Simulation summary

Pb2Ce2N2Se3 (R-3m, No. 166), temperature: 600, bands: hse06, carriers: electrons, doping: 19 by phonons at Γ and the response to a field (r2SCAN) → static permittivity, as AMSET was given it 47.8, polar phonon's effective energy 28 meV
Tl2Ni2O7 (C2, No. 5) by phonons at Γ and the response to a field (r2SCAN+U) → static permittivity, as AMSET was given it 15.9, polar phonon's effective energy 22 meV
Sc3InO6 (R3), temperature: 900, bands: hse06, carriers: electrons, doping: 19 by phonons at Γ and the response to a field (r2SCAN) → static permittivity, as AMSET was given it 17.0, polar phonon's effective energy 82 meV
PaCoGe (Pnma, No. 62) by phonons at Γ and the response to a field (r2SCAN) → static permittivity, as AMSET was given it 62.7, polar phonon's effective energy 22 meV
Rb2GaAlSn4 (Cc, No. 9), temperature: 600, bands: hse06, carriers: holes, doping: 19 by phonons at Γ and the response to a field (r2SCAN) → static permittivity, as AMSET was given it 22.6, polar phonon's effective energy 5 meV
NbSe2I2 (C2/m, No. 12), temperature: 600, bands: hse06, carriers: electrons, doping: 19 by phonons at Γ and the response to a field (r2SCAN+rVV10) → static permittivity, as AMSET was given it 7.6, polar phonon's effective energy 18 meV
Cu2SiTe3 (Cc, No. 9), temperature: 900, bands: hse06, carriers: holes, doping: 19 by phonons at Γ and the response to a field (r2SCAN) → static permittivity, as AMSET was given it 15.9, polar phonon's effective energy 27 meV
Bi3ScS6 (R-3, No. 148) by phonons at Γ and the response to a field (r2SCAN+rVV10) → static permittivity, as AMSET was given it 33.4, polar phonon's effective energy 30 meV